First-principles data

PBE+D3(BJ) gives an atomically thin sheet of BiSbSeTe2 (two monolayers stacked with a 180° twist, tellurium above antimony) a binding energy per unit area between the two layers of 0.416 J/m².
HSE03 gives an atomically thin sheet of WSeTe (bilayer, 0° twist, Se at the hollow site) a calculated bandgap energy of 0.9 eV.
PBEsol gives Cd4TeSSe2 (space group P3m1) (1 + 1 superlattice) a bulk elastic modulus of 50 GPa.
PBE+D3(BJ) gives an atomically thin sheet of InGaSSe (remark: doubtful) a CBM depth below vacuum of 4.5 eV.
LDA gives an atomically thin sheet of GeSb2STe3 (remark: doubtful) a CBM depth below vacuum of 4.6 eV.
PBEsol predicts that ZrPtSi2 (space group Pmn2_1) has a N(E) within ~0.4 eV of E_F of 0.337 states/eV per atom.
PBE+D3 predicts that AlGaP2 (space group P-4m2) (superlattice with a 1 + 1 repeat) has an average electron effective mass of 0.49 mₑ.
PBE predicts that Mg2Pt2TlHgSi2 (space group P3m1) (superlattice with a 2 + 2 repeat) has a volume per atom of 21 Å3/atom.
PBE+D3(BJ) gives HfSn3Se8 (space group Cm) a ΔH_f of -0.6 eV atom⁻¹.
HSE06@PBE predicts that Mg2Zn2S2SeTe (space group P1) (superlattice with a 2 + 2 repeat) has a calculated bandgap energy of 2.3 eV.
PBE predicts that rock-salt TiN (space group Fm-3m) has a N(E) within ~0.4 eV of E_F of 0.408 states/eV per atom.
HSE06@PBE predicts that an atomically thin sheet of GaS (two monolayers stacked with a 180° twist, sulfur above gallium) has a calculated bandgap energy of 2.8 eV.